DFT results

1. HfZr3F8 (R3m): rev-vdW-DF2 hole effective mass (harmonic mean over directions) 0.956 m_e
2. AgZnAsSe4 (I-4): PBEsol hole effective mass (harmonic mean over directions) 0.170 m_e, polycrystalline shear modulus in the Voigt-Reuss-Hill approximation 20.44 GPa, E_VRH 52.31 GPa, C11 55.40 GPa, C12 33.51 GPa
3. RbAsTe2 (R3m): LMBJ (remark: doubtful) hole effective mass (harmonic mean over directions) 1.078 m_e
4. Be2Hg2Se3S (Pm): PBEsol hole effective mass (harmonic mean over directions) 0.258 m_e, polycrystalline shear modulus in the Voigt-Reuss-Hill approximation 27.72 GPa, E_VRH 72.86 GPa, ω_max(Γ) of the simulation cell 551.9 cm^-1, isotropic Poisson ratio (VRH) 0.314, aggregate compressional wave velocity VP 3.903 km s⁻¹
5. silver cyanide (AgCN) (P6mm): r²SCAN+D3(BJ) (remark: doubtful: it relaxed to a cell whose proportions differ from the given one's by over 8%) hole effective mass (harmonic mean over directions) 1.272 m_e
6. LaSc2In3Te6 (Cm): HSE06 hole effective mass (harmonic mean over directions) 0.217 m_e, ω_max(Γ) of the simulation cell 219.1 cm^-1, energy relative to the composition-weighted average of ScInTe2 and LaInTe2 in their R3m forms 12.74 meV atom⁻¹
7. SrSn3O4 (P-62c): r²SCAN+D3(BJ)-ATM hole effective mass (harmonic mean over directions) 0.891 m_e
8. sodium hexachlorozirconate (Na2ZrCl6) (R-3): rVV10 hole effective mass (harmonic mean over directions) 1.094 m_e, polycrystalline shear modulus in the Voigt-Reuss-Hill approximation 8.85 GPa, E_VRH 22.43 GPa, C11 36.40 GPa, C12 13.02 GPa
9. Cd2Hg3S3Se2 (Imm2): r2SCAN (remark: doubtful: the gap is so narrow that the bands may be inverted) hole effective mass (harmonic mean over directions) 0.083 m_e
10. InGeSbS (P3m1): r²SCAN+D3(BJ) hole effective mass (harmonic mean over directions) 0.262 m_e
11. Cs4Sn4Br5Cl7 (Pm): r²SCAN+D3(BJ) (remark: doubtful) hole effective mass (harmonic mean over directions) 2.479 m_e
12. Sc2GeMoO8 (I-4): PBEsol (remark: doubtful) hole effective mass (harmonic mean over directions) 2.449 m_e